DFT results

With DFT-PBE, we obtain for rubidium chloride (RbCl) in No. 225 (lattice parameters set to KCl values) a bulk modulus of 28 GPa. Measurements on unstrained RbCl (rock salt, Fm-3m) find a bulk modulus of 16.3 GPa (298 K, adiabatic, from single-crystal elastic constants, ultrasonic pulse).

Calculations on KTlAl2H8 in No. 65 with vdW-DF-cx yield a lowest optical phonon at the zone centre (negative if imaginary) of 27.29 cm⁻¹.

Calculations on Cd2SSe in No. 24 (under biaxial strain of +2% in the (001) plane, other dimensions fixed) with DFT-r2SCAN yield a hole mass (harmonic mean over directions) of 0.291 m_e, an energy relative to the unstrained cell of 6.696 meV/atom and a mean in-plane stress, positive in tension of 2.173 GPa.

Calculations on Ag2CoSn in No. 216 with MACE-MPA-0 (machine-learned potential) yield an energy of formation of 0.21 eV/atom.

With DFT-PBE, we obtain for Al4P3Sb in Amm2 a transverse speed of sound in a polycrystal of 3.741 km/s and an elastic Debye temperature of 435.4 K.

Calculations on Co2AuCu3Sn6 in No. 149 (+1.2% [11-20] uniaxial strain) with DFT-PBEsol yield a lattice constant c of 5.117 Å, a density of 9.186 g/cm³, a mean distance to the nearest neighbour of 2.561 Å, a shortest distance from Co to its first shell of neighbours of 2.558 Å, a longest distance from Co to its first shell of neighbours of 2.640 Å and a mean transverse strain of -0.393 %.

Calculations on PtCoNi2Si4 in No. 6 (+1.6% [010] uniaxial strain) with DFT-PBEsol yield a density of states within about 0.2 eV of the Fermi level of 0.282 states/eV per atom, an energy relative to the unstrained cell of 0.963 meV/atom and a uniaxial stress, positive in tension of 1.795 GPa.

Calculations on a 2D sheet of HfPtSSe3 (both in-plane lattice constants changed by +1%) with HSE06@PBE yield a theoretical smallest direct gap of 1.792 eV.

With DFT-PBEsol, we obtain for Nb2CN in No. 227 an energy of formation of -0.96 eV/atom.

Calculations on rubidium cadmium fluoride (RbCdF3) in No. 221 (biaxial ε_∥ = -0.75%, (110) plane) with CHGNet 0.3.0+D3(BJ) (machine-learned potential) yield an energy relative to the unstrained cell of 0.431 meV/atom and a mean in-plane stress, positive in tension of -0.491 GPa.

Calculations on Ru7Ni in No. 123 with GFN1-xTB (tight binding) (remark: doubtful: it relaxed to a cell whose proportions differ from the given one's by over 8%) yield a lowest optical phonon at the zone centre (negative if imaginary) of -171.0 cm⁻¹.

Calculations on AgCuGa in No. 107 with PET-OMAD-S (machine-learned potential) (remark: without LO-TO splitting) yield a top optical phonon of 172 cm-1.

Calculations on AgAl in No. 187 (under biaxial strain of +2.4% in the (0001) plane, other dimensions fixed) with EAM (force field) (remark: doubtful: it relaxed to a cell whose proportions differ from the given one's by over 8%; without LO-TO splitting) yield a top optical phonon of 223 cm-1.

With SevenNet-0 (machine-learned potential), we obtain for Nb2S5 in No. 139 a volume of 34.5 Å³/atom.

With revPBE, we obtain for Re3Co3Pt2 in No. 187 a density of states within about 0.2 eV of the Fermi level of 0.972 states/eV per atom, a spin polarisation near the Fermi level of -13.62 % and a largest spin moment on one atom of 1.036 μB.

With PET-MAD-S 1.6 (machine-learned potential), we obtain for Si3C2Ge in No. 44 (-1.6% [100] uniaxial strain) a volume of 12.9 Å³/atom.

With DFT-PBEsol, we obtain for LiCdH2 in No. 123 a volume of 11.5 Å³/atom.

Calculations on LiFeZr2O6 in No. 25 (pressure: 8 GPa) with PET-OMat-S (machine-learned potential) yield a volume of 12.0 Å³/atom.

Calculations on silicon disulfide (SiS2) in No. 205 with PBE+D3(BJ) yield a density of 3.341 g/cm³, a mean distance to the nearest neighbour of 2.324 Å, a lattice constant a of 5.681 Å and a shortest distance from Si to another atom of 2.324 Å. In experiments on SiS2 (Ibam), the density is 2020 kg/m³ (298 K).

With DFT-r2SCAN, we obtain for Ti3C2Ge in No. 194 (biaxial ε_∥ = +1.5%, (0001) plane) a density of states within about 0.4 eV of the Fermi level of 0.311 states/eV per atom, an energy relative to the unstrained cell of 7.060 meV/atom and a mean in-plane stress, positive in tension of 6.056 GPa.

Calculations on pyrite copper disulfide (-1% [111] uniaxial strain) with DFT (LDA) yield a density of states within about 0.4 eV of the Fermi level of 0.497 states/eV per atom.

With HSE06@PBE, we obtain for spinel tin nitride in No. 227 (pressure: 6 GPa) a theoretical smallest direct gap of 1.871 eV. In the lab, Sn3N4 (γ, spinel, Fd-3m) at ambient pressure shows a band gap of 1.6 eV (direct, approximate).

Calculations on NbMo in Cmmm (+2.25% shear strain between [010] and [100]) with DFT-PBE yield a mean distance to the nearest neighbour of 2.778 Å, a shortest distance from Nb to its first shell of neighbours of 2.778 Å and a longest distance from Nb to its first shell of neighbours of 2.838 Å.

With DFT-r2SCAN, we obtain for Sr3Ir2S7 in No. 12 a density of states within about 0.4 eV of the Fermi level of 0.463 states/eV per atom.